Computed values

Within r2SCAN+U, TiGeVO6 (P42nm, #102) is found to have a size of the Ge NMR quadrupolar coupling CQ of 7.57 MHz, a highest Ge NQR frequency of 1.26 MHz, a Vzz at the V nucleus of 8.48 ×10²¹ V/m², a quadrupole asymmetry parameter for vanadium of 0.11, a size of the V NMR quadrupolar coupling CQ of 10.7 MHz and a highest V NQR frequency of 2.28 MHz.
Within r²SCAN, BaCuZn2 (R-3m, #166) is found to have a size of the Cu NMR quadrupolar coupling CQ of 17.4 MHz, a highest Cu NQR frequency of 8.71 MHz, a Vzz at the Zn nucleus of 8.03 ×10²¹ V/m², a quadrupole asymmetry parameter for zinc of 0.00, a size of the Zn NMR quadrupolar coupling CQ of 23.7 MHz and a highest Zn NQR frequency of 7.11 MHz.
Within r²SCAN, LaYZn2Ge2 (P63/mmc) is found to have a size of the Zn NMR quadrupolar coupling CQ of 8.46 MHz, a highest Zn NQR frequency of 2.54 MHz, a Vzz at the Ge nucleus of -2.73 ×10²¹ V/m², a quadrupole asymmetry parameter for germanium of 0.00, a size of the Ge NMR quadrupolar coupling CQ of 12.9 MHz and a highest Ge NQR frequency of 2.15 MHz.
C7H4Cl4FGaO (P21/m) was studied in r2SCAN+rVV10, where its size of the O NMR quadrupolar coupling CQ equals 7.14 MHz, its highest O NQR frequency equals 1.95 MHz, its Vzz at the F nucleus equals 26.8 ×10²¹ V/m² and its quadrupole asymmetry parameter for fluorine equals 0.29.
Ti4InAsN2 (P-6m2) was studied in r²SCAN, where its size of the As NMR quadrupolar coupling CQ equals 62.8 MHz, its highest As NQR frequency equals 31.4 MHz, its Vzz at the N nucleus equals -0.24 ×10²¹ V/m², its quadrupole asymmetry parameter for nitrogen equals 0.00, its size of the N NMR quadrupolar coupling CQ equals 0.116 MHz and its highest N NQR frequency equals 0.087 MHz.
ZnCoGeO4 (P4122, #91) was studied in r2SCAN+U, where its size of the Co NMR quadrupolar coupling CQ equals 117 MHz, its highest Co NQR frequency equals 24.9 MHz, its Vzz at the Ge nucleus equals 1.70 ×10²¹ V/m², its quadrupole asymmetry parameter for germanium equals 0.38, its size of the Ge NMR quadrupolar coupling CQ equals 8.08 MHz and its highest Ge NQR frequency equals 1.33 MHz.
SrScRh2 (P4/mmm, #123) was studied in r²SCAN, where its size of the Sc NMR quadrupolar coupling CQ equals 5.53 MHz, its highest Sc NQR frequency equals 1.19 MHz, its Vzz at the Rh nucleus equals 0.80 ×10²¹ V/m² and its quadrupole asymmetry parameter for rhodium equals 0.00.
Within r²SCAN, BaCuTe2S4 (I-42m) is found to have a size of the S NMR quadrupolar coupling CQ of 26.5 MHz and a highest S NQR frequency of 13.8 MHz.
La2CuMnSe5 (Cmc21, #36) was studied in r²SCAN, where its size of the Mn NMR quadrupolar coupling CQ equals 16.0 MHz and its highest Mn NQR frequency equals 4.64 MHz.
Within r²SCAN, SrGe2 (R-3m, #166) is found to have a size of the Ge NMR quadrupolar coupling CQ of 43.3 MHz and a highest Ge NQR frequency of 7.22 MHz.
MnNiAl2 (P4/mmm) was studied in r²SCAN, where its size of the Ni NMR quadrupolar coupling CQ equals 4.06 MHz, its highest Ni NQR frequency equals 2.03 MHz, its Vzz at the Al nucleus equals 0.69 ×10²¹ V/m², its quadrupole asymmetry parameter for aluminum equals 1, its size of the Al NMR quadrupolar coupling CQ equals 2.43 MHz and its highest Al NQR frequency equals 0.644 MHz.
Within r2SCAN+rVV10, CsKSnS3 (C2/m, #12) is found to have a size of the K NMR quadrupolar coupling CQ of 1.20 MHz, a highest K NQR frequency of 0.623 MHz, a Vzz at the Sn nucleus of -14.6 ×10²¹ V/m² and a quadrupole asymmetry parameter for tin of 0.93.
CaNiAl (Pnma) was studied in r²SCAN, where its size of the Ni NMR quadrupolar coupling CQ equals 6.51 MHz, its highest Ni NQR frequency equals 3.26 MHz, its Vzz at the Al nucleus equals -1.31 ×10²¹ V/m², its quadrupole asymmetry parameter for aluminum equals 0.25, its size of the Al NMR quadrupolar coupling CQ equals 4.64 MHz and its highest Al NQR frequency equals 1.38 MHz.
ScHf3N (Pmn21, #31) was studied in r²SCAN, where its size of the N NMR quadrupolar coupling CQ equals 0.217 MHz and its highest N NQR frequency equals 0.189 MHz.
Within r2SCAN+rVV10, Cs2TiTeSe2 (Cmcm) is found to have a size of the Ti NMR quadrupolar coupling CQ of 15.2 MHz, a highest Ti NQR frequency of 3.14 MHz, a Vzz at the Te nucleus of 4.34 ×10²¹ V/m², a quadrupole asymmetry parameter for tellurium of 0.34, a Vzz at the Se nucleus of 4.34 ×10²¹ V/m² and a quadrupole asymmetry parameter for selenium of 0.94.
NbVNi6 (Pmm2, #25) was studied in r²SCAN, where its size of the V NMR quadrupolar coupling CQ equals 2.57 MHz and its highest V NQR frequency equals 0.543 MHz.